amorphous oxide with a metal composition of In:Ga:Zn = 2:1:1, O atom (bonded to 2 In and 1 Ga at 1.87 to 2.23 Å), pristine, quenched model 1; r²SCAN with semicore states (remark: such values missed their lab check; a learned potential made the glass); nuclear quadrupole coupling constant C_Q of ¹⁷O: 4.20 MHz
amorphous oxide with a metal composition of In:Ga:Zn = 10:1:1, O atom (bonded to 4 In; 3.30 Å from the defect) at an O vacancy (charge +2; the missing O was bonded to 2 In and 1 Zn; nearest metals In at 2.1 Å, Zn at 2.2 Å, In at 2.6 Å, In at 3.3 Å and In at 3.4 Å); r2SCAN (remark: such values missed their lab check; a learned potential made the glass); nuclear quadrupole coupling constant C_Q of ¹⁷O: 2.53 MHz; EFG asymmetry parameter η: 0.19
amorphous oxide with a metal composition of In:Ga:Zn = 4:2:3, O atom (bonded to 1 In and 2 Ga; 2.95 Å from the defect) at interstitial H (charge -1; as H on metal; nearest metals In at 2.0 Å, In at 2.0 Å, In at 2.3 Å, Zn at 3.0 Å and Zn at 3.0 Å); HSE06 on r²SCAN geometries (remark: such values missed their lab check; a learned potential made the glass; usually not the lowest form at this charge; includes a lasting rearrangement of the glass); nuclear quadrupole coupling constant C_Q of ¹⁷O: 5.34 MHz
amorphous InGaZnO4 of low density (5.24 g/cm³), O atom (bonded to 1 In, 1 Ga and 2 Zn at 1.88 to 2.16 Å), defect-free, quenched sample 7; r²SCAN with semicore states (remark: such values missed their lab check; a learned potential made the glass); nuclear quadrupole coupling constant C_Q of ¹⁷O: 2.38 MHz
amorphous oxide with a metal composition of In:Ga:Zn = 2:3:1, O atom (bonded to 3 In and 1 Zn; 3.89 Å from the defect) at interstitial H (charge +1; as a hydroxyl; nearest metals Ga at 2.6 Å, In at 2.6 Å, Ga at 2.7 Å, In at 2.8 Å and In at 3.0 Å); LAK on r²SCAN geometries (remark: such values missed their lab check; a learned potential made the glass); nuclear quadrupole coupling constant C_Q of ¹⁷O: 1.84 MHz
amorphous oxide with a metal composition of In:Ga:Zn = 1:1:4, O atom (bonded to 1 In and 3 Zn; 3.32 Å from the defect) at interstitial H (charge -1; as a hydroxyl; nearest metals Zn at 2.3 Å, In at 2.6 Å, Ga at 2.7 Å, In at 2.8 Å and Ga at 2.8 Å); LAK on r²SCAN geometries (remark: such values missed their lab check; a learned potential made the glass; it may ionize in a larger cell; metals trap two of the electrons, and in HSE06 such forms are almost never as stable as charge +1); nuclear quadrupole coupling constant C_Q of ¹⁷O: -2.61 MHz
amorphous oxide with a metal composition of In:Ga:Zn = 1:4:1, O atom (bonded to 2 Ga and 1 Zn at 1.83 to 1.90 Å), pristine, quenched model 2; HSE06 on r²SCAN geometries (remark: such values missed their lab check; a learned potential made the glass); nuclear quadrupole coupling constant C_Q of ¹⁷O: 4.99 MHz
amorphous oxide with a metal composition of In:Ga:Zn = 3:1:2, O atom (bonded to 3 In and 1 Zn at 2.10 to 2.38 Å), pristine, quenched model 4; LAK on r²SCAN geometries (remark: such values missed their lab check; a learned potential made the glass); nuclear quadrupole coupling constant C_Q of ¹⁷O: 3.13 MHz